Simulation summary

We ran LC-ωPBE-D3(BJ)/SMD//B3LYP-D4 on the Ge(SiH₃)(OH)₂-SiH₃ + H₂O₂ reaction in water (Ge–Si bond oxidation, cluster model of SiGe) (1 mol L⁻¹ etchant, stepwise oxidation mechanism, no extra explicit waters) (remark: this method missed its lab check) and found that its free energy of the pre-reaction complex with respect to the isolated reactants at 25 °C is 24.4 kJ/mol, its G_rel of the Ge–O bond-forming, H-transfer transition state TS1 (25 °C, zero at separated reactants) is 118.5 kJ/mol, its G(first intermediate, adduct) − G(separated reactants) at 25 °C is 100.1 kJ/mol, its Gibbs energy of the second transition state relative to the separated reactants (Si-O forms and Ge-O breaks, 25 °C) is 119.7 kJ/mol, its second-intermediate Gibbs free energy relative to the reactant asymptote, bond whole, 25 °C is 106.8 kJ/mol and its ΔG(TS3, Ge–Si cleavage) vs. separated reactants at 25 °C is 121.8 kJ/mol. We ran r2SCAN-D4/SMD//B3LYP-D4 on edge-site Si(OH)-H Si-H oxidation on a ten-atom H-terminated silicon cage (Si(100) cluster model) by H₂O₂ with NH₃, aqueous (nonconcerted oxidation, 3 additional explicit H₂O, 1 M preformed etchant complex) (remark: this method missed its lab check) and found that its free energy of the pre-reaction complex with respect to the isolated reactants at 25 °C is 5.9 kJ/mol, its G_rel of the Si–O bond-forming, H-transfer transition state TS1 (25 °C, zero at separated reactants) is 39.0 kJ/mol, its free energy of the adduct intermediate relative to the isolated reactants at 25 °C is 28.1 kJ/mol, its ΔG(25 °C) for separated reactants → TS2 (Si–H and O–O cleavage with H–O formation and H transfer) is 32.0 kJ/mol and its ΔG(separated reactants → product complex) at 25 °C is -424.1 kJ/mol.